Ni4Co5 (I4/mmm, #139), (100) facet, terminated by a half-occupied layer of CoNi2 over Co2Ni by r2SCAN meta-GGA => vacuum work function 4.51 eV
Ga3IrY3 (C2/m, #12), (20-1) facet, terminated by Y over Y and Ga by r2SCAN meta-GGA => vacuum work function 3.00 eV
MoZr5 (C2/m, #12), (20-1) facet, terminated by Zr over Mo by r2SCAN meta-GGA => vacuum work function 4.00 eV
Ru3W (P-6m2, #187), (10-10) facet, terminated by WRu over 2 Ru by r2SCAN meta-GGA => vacuum work function 4.63 eV
PtCu2O5 (C2/c, #15), (132) facet, terminated by a half-occupied layer of PtCu2O5 over PtCu2O5 and PtCu2O5 by r2SCAN meta-GGA => vacuum work function 6.45 eV
AlCo4Mn3 (I4/mmm, #139), (101) facet, terminated by Co over Al by r2SCAN meta-GGA => vacuum work function 4.39 eV
RhRu2LaB2 (Cmmm, #65), (010) facet, terminated by LaRh over B by r2SCAN meta-GGA => vacuum work function 3.64 eV
Hf4BaS8 (R-3m, #166), (0001) facet, terminated by 4 S over 4 Hf by r2SCAN+rVV10 => vacuum work function 5.04 eV
B2 YAu (Pm-3m), (110) surface, ending in YAu over YAu by r2SCAN meta-GGA => vacuum work function 3.34 eV
WC-type RuB, (10-11) facet, terminated by Ru over B by r2SCAN meta-GGA => vacuum work function 4.75 eV
Co2C (Pnnm, #58), (010) facet, terminated by Co over C by r2SCAN meta-GGA => vacuum work function 4.14 eV
Ga3Ti2Zr3 (P6_3/mcm, #193), (10-11) facet, terminated by TiGa over ZrGa by r2SCAN meta-GGA => vacuum work function 3.82 eV